Calculated properties

[r2SCAN+rVV10] KCuRhBr6 in C2: volume per atom = 29.4 Å3/atom
[r²SCAN] SrCu2AlSe4 in I-42m, tetragonal: volume per atom = 22.7 Å3/atom
[r²SCAN] Zr6NbRh2 in C2/m: volume per atom = 20.0 Å3/atom
[r²SCAN] Ce10S19 in P4_2/n, tetragonal: volume per atom = 22.9 Å3/atom
[r²SCAN] BaAgZn2 in Pmmn, orthorhombic: volume per atom = 25.6 Å3/atom
[r2SCAN+rVV10] NbOsTe4 in Pmn21: volume per atom = 26.1 Å3/atom
[r²SCAN] La2NiIr3Ga4 in P-4m2, tetragonal: volume per atom = 18.6 Å3/atom
[r²SCAN] Zr6RhAl2 in P-62m, hexagonal: volume per atom = 20.7 Å3/atom
[r2SCAN+U] Mn3Cr4CmO12 in Im-3, cubic: volume per atom = 10.1 Å3/atom
[r2SCAN+rVV10] La8PdAs3Te4 in R-3m: volume per atom = 31.5 Å3/atom
[r²SCAN] NbCo10B3 in Fm-3m: volume per atom = 10.1 Å3/atom
[r2SCAN+rVV10] ZrGeTe3Se in Cmc2_1, orthorhombic: volume per atom = 29.0 Å3/atom